First-principles data

Zr2GeSiS2 (P-4m2); LAK; E<sub>form</sub>: -1.25 eV/atom
MnZn<sub>6</sub> (#65); PET-OMat-S (machine-learned potential); E<sub>form</sub>: 0.02 eV/atom
cubic perovskite PbSnO3 (Pm-3m); LDA (remark: doubtful: it includes the strain energy of another functional's geometry); E<sub>form</sub>: -1.61 eV/atom
CrMoN<sub>2</sub> (#25); PBEsol; E<sub>form</sub>: -0.63 eV/atom
TiNbCu3 (I4mm); PET-OMat-S (machine-learned potential); E<sub>form</sub>: 0.02 eV/atom
spinel zinc gallium oxide; PBE+D3(BJ) (remark: doubtful: it includes the strain energy of another functional's geometry); E<sub>form</sub>: -1.82 eV/atom
Sr<sub>3</sub>Hf<sub>2</sub>SnO<sub>9</sub> (#164); SevenNet-0 (machine-learned potential); E<sub>form</sub>: -3.02 eV/atom
Mg2AsBr (No. 160); PET-OMat-S (machine-learned potential); E<sub>form</sub>: -0.77 eV/atom
C1b MnCoSb; PBEsol; E<sub>form</sub>: 0.36 eV/atom
W<sub>3</sub>Co<sub>3</sub>GeSi<sub>2</sub> (#189); PBE; E<sub>form</sub>: -0.19 eV/atom
TiRuIrAl (P4mm); r2SCAN; E<sub>form</sub>: -1.01 eV/atom
Ce<sub>3</sub>ZrO<sub>8</sub> (#123), started as P4/mmm; SevenNet-0+D3(BJ) (machine-learned potential); E<sub>form</sub>: -3.49 eV/atom